Simulation summary

1. (La, N) co-substituted perovskite CaTiO$_3$ (1 La on Ca sites and 1 N on O sites per 8 formula units), lowest arrangement found, stress-free, space group P1, pseudocubic axes a ≤ b ≤ c: LDA (remark: the same calculation in PBEsol on the r2SCAN+rVV10 structure missed its lab check) optical permittivity along a 6.38, optical permittivity along b 6.39, optical permittivity along c 6.74
2. TiO$_2$ in the rutile structure with Ti partially replaced by Al and Ta (1 and 1, respectively, in 16 formula units), lowest arrangement found, stress-free, space group Fmmm, the ideal rutile cell's axes a ≤ b: LDA (remark: the same calculation in PBEsol on the r2SCAN+rVV10 structure missed its lab check) optical permittivity along a 6.99, optical permittivity along b 6.99, optical permittivity along c 8.29
3. rutile TiO2 with 1 Zn for Ti and 2 F for O in 8 formula units, lowest arrangement found, stress-free, space group C2/m, the ideal rutile cell's axes a ≤ b: PBEsol on r2SCAN+rVV10 geometries (remark: this method missed its lab check) optical permittivity along a 6.19, optical permittivity along b 6.19, optical permittivity along c 7.37
4. rutile TiO$_2$ with 1 Ti replaced by Al and 1 O by F in a supercell of 8 formula units, lowest arrangement found, (110) film clamped to the lattice of SnO2, space group P1, the ideal rutile cell's axes a ≤ b: LDA (remark: the same calculation in PBEsol on the r2SCAN+rVV10 structure missed its lab check) optical permittivity along a 6.06, optical permittivity along b 5.93, optical permittivity along c 6.17
5. rutile TiO$_2$, (111) film at -2% biaxial strain, space group C2/m, the ideal rutile cell's axes a ≤ b: PBEsol on r2SCAN+rVV10 geometries (remark: this method missed its lab check) optical permittivity along a 7.52, optical permittivity along b 7.52, optical permittivity along c 8.72
6. 8-formula-unit SrTiO$_3$ perovskite supercell with 5 Ba substituted for Sr, one quasi-random cell, stress-free, space group Cm, pseudocubic axes a ≤ b ≤ c: PBEsol (remark: the same calculation in PBEsol on the r2SCAN+rVV10 structure missed its lab check) optical permittivity along a 6.10, optical permittivity along b 6.09, optical permittivity along c 6.09
7. perovskite-phase SrTiO$_3$, (110) film clamped to the lattice of BaSnO3, space group Cc, pseudocubic axes a ≤ b: PBEsol (remark: the same calculation in PBEsol on the r2SCAN+rVV10 structure missed its lab check) optical permittivity along a 5.39, optical permittivity along b 5.39, optical permittivity along c 5.06
8. 4-formula-unit SrTiO$_3$ perovskite supercell with 1 Hf substituted for Ti, (110) film clamped to the lattice of SrRuO3, space group P1, pseudocubic axes a ≤ b: LDA (remark: the same calculation in PBEsol on the r2SCAN+rVV10 structure missed its lab check; for one orientation of the dopants) optical permittivity along a 5.69, optical permittivity along b 5.74, optical permittivity along c 5.73
9. perovskite-phase SrTiO$_3$, (110) film at -0.5% biaxial strain, space group C2/m, pseudocubic axes a ≤ b: LDA (remark: the same calculation in PBEsol on the r2SCAN+rVV10 structure missed its lab check) optical permittivity along a 6.34, optical permittivity along b 6.38, optical permittivity along c 6.33
10. Be-substituted rocksalt MgO (1 Be_Mg per 16-f.u. cell), (001) film clamped to the lattice of VN, space group Cm, pseudocubic axes a ≤ b: PBEsol on r2SCAN+rVV10 geometries (remark: this method missed its lab check) optical permittivity along a 3.14, optical permittivity along b 3.14, optical permittivity along c 3.20
11. rutile-based superlattice of TiO$_2$ and HfO$_2$ layered parallel to the (110) plane, 2 and 2 cation planes in turn, stress-free, space group P-1, the ideal rutile cell's axes a ≤ b: PBEsol (remark: the same calculation in PBEsol on the r2SCAN+rVV10 structure missed its lab check) optical permittivity along a 5.33, optical permittivity along b 5.29, optical permittivity along c 6.26
12. Ba-substituted rocksalt MgO (4 Ba_Mg per 16-f.u. cell), one quasi-random cell, stress-free, space group P1, pseudocubic axes a ≤ b ≤ c: PBEsol (remark: the same calculation in PBEsol on the r2SCAN+rVV10 structure missed its lab check; the rock-salt cell is probably only metastable; the rock-salt cell is partly reconstructed) optical permittivity along a 3.74, optical permittivity along b 3.84, optical permittivity along c 3.73
13. (Sc, F) co-substituted perovskite SrTiO$_3$ (1 Sc on Ti sites and 1 F on O sites per 8 formula units), lowest arrangement found, stress-free, space group Cm, pseudocubic axes a ≤ b ≤ c: PBEsol on r2SCAN+rVV10 geometries (remark: this method missed its lab check) optical permittivity along a 5.85, optical permittivity along b 5.85, optical permittivity along c 5.50
14. rutile TiO2 with 1 Zr for Ti in 8 formula units, (110) film at 0% biaxial strain, space group C2/m, the ideal rutile cell's axes a ≤ b: PBEsol (remark: the same calculation in PBEsol on the r2SCAN+rVV10 structure missed its lab check; for one orientation of the dopants) optical permittivity along a 6.72, optical permittivity along b 6.72, optical permittivity along c 8.09
15. rutile TiO$_2$ with 2 Ti replaced by Sc and 2 interstitial lithium in a supercell of 8 formula units, lowest arrangement found, stress-free, space group C2, the ideal rutile cell's axes a ≤ b: PBEsol (remark: the same calculation in PBEsol on the r2SCAN+rVV10 structure missed its lab check) optical permittivity along a 5.63, optical permittivity along b 5.76, optical permittivity along c 6.54
16. superlattice of alternating (001) layers of anatase TiO$_2$ and SiO$_2$, 2 and 2 cation planes in turn, stress-free, space group P21/m, the ideal anatase cell's axes a ≤ b: LDA (remark: the same calculation in PBEsol on the r2SCAN+rVV10 structure missed its lab check) optical permittivity along a 5.05, optical permittivity along b 4.92, optical permittivity along c 4.73
17. Mg-substituted rutile TiO$_2$ (8-f.u. supercell, 1 Mg_Ti, 1 oxygen vacancy), lowest arrangement found, (110) film clamped to the lattice of RuO2, space group P1, the ideal rutile cell's axes a ≤ b: PBEsol (remark: the same calculation in PBEsol on the r2SCAN+rVV10 structure missed its lab check; for one orientation of the dopants) optical permittivity along a 6.13, optical permittivity along b 6.22, optical permittivity along c 6.74
18. TiO$_2$ (anatase, 16 f.u.) with 2 of the Ti sites occupied by Ga and 1 of the O sites vacant, lowest arrangement found, stress-free, space group P2/m, the ideal anatase cell's axes a ≤ b: LDA (remark: the same calculation in PBEsol on the r2SCAN+rVV10 structure missed its lab check; its symmetry isn't settled) optical permittivity along a 6.32, optical permittivity along b 5.96, optical permittivity along c 5.82
19. perovskite-phase BaSnO$_3$, (111) film at +2% biaxial strain, space group R-3c, pseudocubic axes a ≤ b ≤ c: LDA (remark: the same calculation in PBEsol on the r2SCAN+rVV10 structure missed its lab check; functionals give different space groups) optical permittivity along a 5.01, optical permittivity along b 5.01, optical permittivity along c 5.05
20. 8-formula-unit BaTiO$_3$ perovskite supercell with 4 Zr substituted for Ti, one quasi-random cell, stress-free, space group Cc, pseudocubic axes a ≤ b ≤ c: PBEsol (remark: the same calculation in PBEsol on the r2SCAN+rVV10 structure missed its lab check) optical permittivity along a 5.36, optical permittivity along b 5.33, optical permittivity along c 5.33
21. perovskite-phase CaHfO$_3$, (001) film at +2% biaxial strain, space group P21/m, pseudocubic axes a ≤ b: PBEsol (remark: the same calculation in PBEsol on the r2SCAN+rVV10 structure missed its lab check) optical permittivity along a 4.47, optical permittivity along b 4.41, optical permittivity along c 4.43
22. perovskite KTaO3, (001) film at +2% biaxial strain, space group Amm2, pseudocubic axes a ≤ b: PBEsol (remark: the same calculation in PBEsol on the r2SCAN+rVV10 structure missed its lab check) optical permittivity along a 5.00, optical permittivity along b 5.00, optical permittivity along c 5.26
23. Ga-substituted rutile TiO$_2$ (24-f.u. supercell, 2 Ga_Ti, 1 oxygen vacancy), lowest arrangement found, stress-free, space group Amm2, the ideal rutile cell's axes a ≤ b: LDA (remark: the same calculation in PBEsol on the r2SCAN+rVV10 structure missed its lab check) optical permittivity along a 6.91, optical permittivity along b 6.91, optical permittivity along c 8.24
24. Sn-substituted anatase TiO$_2$ (1 Sn on Ti sites per 8 formula units), (001) film at -2% biaxial strain, space group P-42m, the ideal anatase cell's axes a ≤ b: PBEsol on r2SCAN+rVV10 geometries (remark: this method missed its lab check; its symmetry isn't settled) optical permittivity along a 6.33, optical permittivity along b 6.33, optical permittivity along c 5.81